DFT results

## Cu8Ge (space group I4/mmm), Pd substituting for Cu (next to 10 Cu and 2 Ge), 1 in 24
PBEsol results
density of states N(E) averaged over approximately E_F ± 0.4 eV: 0.330 states/eV per atom

## Y2PtCu4Ga3 (space group P-4m2), neutral Ga-on-Y antisite, 30-atom cell
r2SCAN+SOC results
density of states N(E) averaged over approximately E_F ± 0.4 eV: 0.451 states/eV per atom

## MgYAu2 (space group P63/mmc), Li substituting for Mg, 1 in 8
r2SCAN results
density of states N(E) averaged over approximately E_F ± 0.4 eV: 0.514 states/eV per atom

## Bi₃Sr₅ (space group P6₃/mcm), calcium-on-strontium substitution (3-fold site), site fraction 1/20
HSE06 results
density of states N(E) averaged over approximately E_F ± 0.4 eV: 0.234 states/eV per atom